DFT results

transition-state theory on r2SCAN+rVV10 run on SiO2(101) (α-cristobalite, 4.9 single silanols/nm²), reaction Y-O-H* + SiH(NMe2)3 → Y-O-SiH(NMe2)2* + HNMe2 (next cycle's ligand exchange; following O-H* + YCp3 → O-Y(C5H5)2* + CpH and then O-Y(C5H5)2* + H2O → O-Y(C5H5)(OH)* + CpH and then O-Y(C5H5)(OH)* + H2O → O-Y(OH)2* + CpH; the grafted Y is bonded to three O and one OH of the surface), in-plane supercell area of 1.63 nm² (remark: this method missed its lab check on barriers; a barrierless path may exist; a higher saddle may lie on the way; a surface group had already gained or lost an atom, unlike in the equation; the reference surface relaxed to a lower form; the starting fragment isn't quite the equation's) finished: log10 of the rate constant (s⁻¹) for reaction from the adsorbed state at 100 °C = -2.7, log10 of the rate constant (s⁻¹) for reaction from the adsorbed state at 200 °C = 0.3, log10 of the rate constant (s⁻¹) for reaction from the adsorbed state at 300 °C = 2.2, log10 of the rate constant (s⁻¹) for reaction from the adsorbed state at 400 °C = 3.5
transition-state theory on r2SCAN+rVV10 run on otherwise H-covered Si(001)-2×1, reaction SiHCl3(g) → SiHCl2* + Cl* (dissociative adsorption; SiHCl2 goes to the P atom and Cl to the Si atom) at the two atoms of one dimer (bare Si and bare P), 2.36 nm² cell (remark: this method missed its lab check on barriers) finished: log10 of the rate constant in s⁻¹ from the adsorbed state at 800 °C = 8.7, log10 of the rate constant in s⁻¹ from the adsorbed state at 1000 °C = 9.1
transition-state theory on HSE06-D3(BJ)//r2SCAN+rVV10 run on β-Si3N4(10-10) with NH2 and NH coverages of 4.5 and 4.5 nm⁻², etch step (*N)SiF3 + HF(g) + H2O(g) → *NH + H2O(g) + SiF4(g) (HF breaking the last Si-N back bond, with H2O as the proton's relay; once the site has reacted with 2 HF; the site also has a dative bond to *NH2), simulation cell of 1.32 nm² (remark: r2SCAN+rVV10 missed its lab check on barriers) finished: log10 of the rate constant in s⁻¹ for reaction from the adsorbed state at 25 °C = -6.9, log10 of the rate constant in s⁻¹ for reaction from the adsorbed state at 250 °C = 1.3, log10 of the rate constant in s⁻¹ for reaction from the adsorbed state at 600 °C = 5.7
transition-state theory on HSE06-D3(BJ)//r2SCAN+rVV10 run on amorphous Al2O3 with 7.2 F per nm², etch step HF(g) → F (on 1 Al) + H (on 1 O), with the surface's O-Al and O-Al parted (HF splitting its H-F bond, starting over Al and O), 1.11 nm² cell (remark: not checked against measurements; one patch of a glass that a learned potential made; the surface is metastable, as it has a lower form) finished: log10 of the rate constant in s⁻¹ for reaction from the adsorbed state at 25 °C = 6.1, log10 of the rate constant in s⁻¹ for reaction from the adsorbed state at 250 °C = 9.1, log10 of the rate constant in s⁻¹ for reaction from the adsorbed state at 600 °C = 10.7
transition-state theory on RPBE//r2SCAN+rVV10 run on clean InP(110) surface, reaction As (adatom) + P (top layer) → As (top layer) + P (adatom) (an adatom's exchange into the top layer), A = 1.47 nm² per surface cell (remark: not checked against measurements) finished: log₁₀ of the first-order rate constant for barrier crossing at 400 °C, in s⁻¹ = 7.6, log₁₀ of the first-order rate constant for barrier crossing at 550 °C, in s⁻¹ = 8.6, log₁₀ of the first-order rate constant for barrier crossing at 700 °C, in s⁻¹ = 9.2
transition-state theory on HSE06-D3(BJ)//r2SCAN+rVV10 run on OH/H-terminated Si0.5Ge0.5(100) (OH on Si and H on Ge in each dimer, alternating sides of the row), etch step (*GeH)(*Si)2Si(OH) + H2O(g) + H2O(g) → (*GeH)(*Si)Si(OH)2 + *SiH + H2O(g) (H2O breaking the Si-Si back bond, with a second H2O as the proton's relay), target Si bound before the step to O at 1.66 Å, Ge at 2.47 Å and two Si neighbours at 2.35 and 2.36 Å, 2.36 Å bond severed, in-plane cell area 1.22 nm² (remark: r2SCAN+rVV10 missed its lab check on barriers; one random arrangement of the alloy) finished: log10 of the rate constant in s⁻¹ for reaction from the adsorbed state at 25 °C = -18.9, log10 of the rate constant in s⁻¹ for reaction from the adsorbed state at 250 °C = -6.3, log10 of the rate constant in s⁻¹ for reaction from the adsorbed state at 600 °C = 0.4
transition-state theory on rev-vdW-DF2//r2SCAN+rVV10 run on bare InAs(110) facet, reaction H2S → SH* + H* (dissociative adsorption), A = 1.57 nm² per surface cell (remark: r2SCAN+rVV10 missed its lab check on barriers) finished: log10 of the rate constant in s⁻¹ from the adsorbed state at 300 °C = 5.8, log10 of the rate constant in s⁻¹ from the adsorbed state at 400 °C = 6.8
transition-state theory on HSE06-D3(BJ)//r2SCAN+rVV10 run on bare amorphous HfO2, reaction HfCl4 → HfCl3* + Cl* (dissociative adsorption), 1.19 nm² cell (remark: r2SCAN+rVV10 missed its lab check on barriers; a higher saddle may lie on the way; a lower path may exist; one patch of a glass that a learned potential made) finished: log10 of the rate constant (s⁻¹) for reaction from the adsorbed state at 100 °C = -3.5, log10 of the rate constant (s⁻¹) for reaction from the adsorbed state at 200 °C = -0.2, log10 of the rate constant (s⁻¹) for reaction from the adsorbed state at 300 °C = 2.0, log10 of the rate constant (s⁻¹) for reaction from the adsorbed state at 400 °C = 3.6
transition-state theory on HSE06-D3(BJ)//r2SCAN+rVV10 with a ωB97M-V cluster correction run on Ge(110) with a monolayer of H (one on each outermost Ge atom), etch step (*Ge)(*GeH)GeBr2 → the surface without it + GeBr2(g) (GeBr2 leaving; once the site has reacted with 1 HBr), simulation cell of 1.36 nm² (remark: r2SCAN+rVV10 missed its lab check on barriers) finished: base-10 logarithm of the rate constant k (s⁻¹) for crossing the activation barrier at 25 °C = -5.8, base-10 logarithm of the rate constant k (s⁻¹) for crossing the activation barrier at 250 °C = 2.8, base-10 logarithm of the rate constant k (s⁻¹) for crossing the activation barrier at 600 °C = 7.4
transition-state theory on rev-vdW-DF2//r2SCAN+rVV10 run on slab of Si(100)-(2×1) with one NH2 and one H bonded to every dimer, NH2 lining one side of the row and H the other, etch step (*Si)2(*SiH)Si(NH2) + HBr(g) → (*Si)2(*SiH)SiBr + NH3(g) (HBr replacing NH2), simulation cell of 1.18 nm² (remark: r2SCAN+rVV10 missed its lab check on barriers; a higher saddle may lie on the way; a lower path may exist; the saddle covers only a later part of the step) finished: log10 of the rate constant in s⁻¹ for reaction from the adsorbed state at 25 °C = 5.3, log10 of the rate constant in s⁻¹ for reaction from the adsorbed state at 250 °C = 8.9, log10 of the rate constant in s⁻¹ for reaction from the adsorbed state at 600 °C = 10.9
transition-state theory on RPBE//r2SCAN+rVV10 run on hydroxylated bixbyite In2O3(111), with 3.4 bridging OH per nm², reaction O-H* + In(EtCp) → O-In* + EtCpH (first ligand exchange), 1.78 nm² cell (remark: r2SCAN+rVV10 missed its lab check on barriers; a higher saddle may lie on the way) finished: log10 of the rate constant in s⁻¹ from the adsorbed state at 100 °C = -7.0, log10 of the rate constant in s⁻¹ from the adsorbed state at 200 °C = -2.8, log10 of the rate constant in s⁻¹ from the adsorbed state at 300 °C = 0.0, log10 of the rate constant in s⁻¹ from the adsorbed state at 400 °C = 1.9
transition-state theory on r2SCAN+rVV10 run on GaN(10-10), clean except for one In in the nearest like top site not bonded to the site, reaction CH3* + H* → CH4(g) (recombinative desorption) at two bonded surface atoms (Ga-CH3 and N-H), A = 1.32 nm² per surface cell (remark: this method missed its lab check on barriers) finished: log₁₀ of the first-order rate constant for barrier crossing at 700 °C, in s⁻¹ = 1.4, log₁₀ of the first-order rate constant for barrier crossing at 900 °C, in s⁻¹ = 3.4, log₁₀ of the first-order rate constant for barrier crossing at 1100 °C, in s⁻¹ = 4.9
transition-state theory on RPBE//r2SCAN+rVV10 run on adsorbate-free anatase TiO2(101), reaction ZnEt* → Zn* + Et* (further dissociation; following ZnEt2 → ZnEt* + Et*; the grafted Zn is bonded to two O of the surface), A = 1.16 nm² per surface cell (remark: not checked against measurements; a lower path may exist) finished: log₁₀ of the first-order rate constant for barrier crossing at 100 °C, in s⁻¹ = -11.9, log₁₀ of the first-order rate constant for barrier crossing at 200 °C, in s⁻¹ = -6.8, log₁₀ of the first-order rate constant for barrier crossing at 300 °C, in s⁻¹ = -3.5, log₁₀ of the first-order rate constant for barrier crossing at 400 °C, in s⁻¹ = -1.2
transition-state theory on HSE06-D3(BJ)//r2SCAN+rVV10 run on a-Si2N2O with coverages of 1.7 nm⁻² for NH2, 3.4 nm⁻² for OH and 3.4 nm⁻² for NH, etch step (*NH)2(*O)Si(OH) + H2O(g) + H2O(g) → (*NH)2Si(OH)2 + *OH + H2O(g) (H2O breaking the Si-O back bond, with a second H2O as the proton's relay), reacting Si: initial d(Si-O) = 1.62, 1.66 Å, d(Si-N) = 1.70, 1.73 Å, 1.66 Å bond broken, 1.18 nm² supercell (remark: r2SCAN+rVV10 missed its lab check on barriers; its edge-sharing tetrahedra may be unusually reactive; one patch of a glass that a learned potential made; one site of one small amorphous model; the surface is metastable, as it has a lower form) finished: log10 of the rate constant in s⁻¹ for reaction from the adsorbed state at 25 °C = -28.3, log10 of the rate constant in s⁻¹ for reaction from the adsorbed state at 250 °C = -11.2, log10 of the rate constant in s⁻¹ for reaction from the adsorbed state at 600 °C = -2.1
transition-state theory on rev-vdW-DF2//r2SCAN+rVV10 run on hydroxylated wurtzite ZnO(10-10), with 3.0 terminal OH, 3.0 bridging OH and 3.0 H2O per nm², reaction O-H* + InMe3 → O-InMe2* + CH4 (first ligand exchange), 1.34 nm² cell (remark: r2SCAN+rVV10 missed its lab check on barriers; other bonds change too) finished: log10 of the rate constant in s⁻¹ from the adsorbed state at 100 °C = 6.7, log10 of the rate constant in s⁻¹ from the adsorbed state at 200 °C = 8.1, log10 of the rate constant in s⁻¹ from the adsorbed state at 300 °C = 9.0, log10 of the rate constant in s⁻¹ from the adsorbed state at 400 °C = 9.6
transition-state theory on RPBE//r2SCAN+rVV10 run on bare Ta(110), reaction F* + BF2* → BF3 (ligand's removal by a reducing agent's fragment; following BF3 → BF2* + F*; the grafted B is bonded to three Ta of the surface), 1.23 nm² cell (remark: not checked against measurements) finished: log₁₀ of the first-order rate constant for barrier crossing at 100 °C, in s⁻¹ = 3.4, log₁₀ of the first-order rate constant for barrier crossing at 200 °C, in s⁻¹ = 5.3, log₁₀ of the first-order rate constant for barrier crossing at 300 °C, in s⁻¹ = 6.4, log₁₀ of the first-order rate constant for barrier crossing at 400 °C, in s⁻¹ = 7.3
transition-state theory on ωB97M-V//r2SCAN+rVV10 run on otherwise H-terminated AlN(0001), reaction Ga(C2H5)3(g) + NH2* → NH(Ga(C2H5)2)* + C2H6(g) (exchange with a surface group; the two bonds swap partners) at a surface Al atom, H coverage of 3/4 monolayer, adjacent Al-H group, surface supercell of 1.00 nm² (remark: not checked against measurements; a higher saddle may lie on the way; a lower path may exist; the saddle covers only a later part of the step; the saddle may be that of another motion; the surface rearranged as it relaxed) finished: log10 k (s⁻¹) for barrier crossing starting from an intermediate, 1100 °C = 8.2, log10 k (s⁻¹) for barrier crossing starting from an intermediate, 1350 °C = 9.0, log10 k (s⁻¹) for barrier crossing starting from an intermediate, 1600 °C = 9.6
transition-state theory on HSE06-D3(BJ)//r2SCAN+rVV10 run on otherwise clean GaN(10-10), strained by −1.5% in its plane, reaction H* + H* → H2(g) (recombinative desorption) at two bonded surface atoms (Ga-H and N-H), 1.28 nm² cell (remark: r2SCAN+rVV10 missed its lab check on barriers) finished: log₁₀ of the first-order rate constant for barrier crossing at 700 °C, in s⁻¹ = 0.7, log₁₀ of the first-order rate constant for barrier crossing at 900 °C, in s⁻¹ = 2.9, log₁₀ of the first-order rate constant for barrier crossing at 1100 °C, in s⁻¹ = 4.4